optB88-vdW gives a NiFe(11-20) slab (space group P-6m2) (6.2 Å film) an E_vac − EF of 4.02 eV.
vdW-DF-C09 predicts that a Ta2NbSi6(001) slab (space group C222) (19.8 Å film) has an E_vac − EF of 4.20 eV.
WC gives a CoPd2Ni(110) slab (space group Pmm2) (4.3 Å film) an E_vac − EF of 5.02 eV.
PBEsol gives a TiAl(110) slab (space group Pmmm) (4.7 Å film) an E_vac − EF of 4.18 eV.
optB88-vdW gives a film, in (001) orientation, of Ta2VC3 (about 14 Å thick ({110} on the underlying cubic axes), with Nb for the outermost Ta) an E_vac − EF of 4.06 eV.
PBE gives a CoPd(11-20) slab (space group P-6m2) (7.9 Å film) an E_vac − EF of 4.35 eV.
PBE gives a Pd2GeSi(010) slab (space group Pmn21) (11.6 Å film) an E_vac − EF of 4.64 eV.
PBE gives a Li3Cd(110) slab (space group Fm-3m) (13.9 Å film) an E_vac − EF of 3.25 eV.
PBEsol predicts that a film, in (001) orientation, of Fe2CoO3 (about 13 Å thick, with Sn for the outermost Fe) has an E_vac − EF of 3.98 eV.
PBE predicts that a CoCu(10-10) slab (space group P-3m1) (4.3 Å film) has an E_vac − EF of 3.86 eV.
PBEsol gives a NiSb2(010) slab (space group Pnnm) (15.7 Å film) an E_vac − EF of 4.51 eV.
PBE gives a bromine substitutional on tellurium (Br_Te) (6-fold site) in a sheet of Sb2Te3 (4.76% Br) an E_vac − EF of 4.03 eV.
PBE gives a Co2NiSi6(101) slab (space group I4/mmm) (7.4 Å film) an E_vac − EF of 4.91 eV.
r²SCAN+rVV10 predicts that the (001) surface of LaMnSi2 (space group Cmcm) (4.0 Å film) has an E_vac − EF of 3.47 eV.
LDA predicts that a CoFe(001) slab (space group Imma) (15.9 Å film) has an E_vac − EF of 4.88 eV.
r2SCAN gives a TaW2Ge2Si4(010) slab (space group Cm) (9.2 Å film) an E_vac − EF of 4.27 eV.